DFT results

## CuGeTe (space group Pmn21, No. 31)
r2SCAN meta-GGA results
volume: 21.2 Å³/atom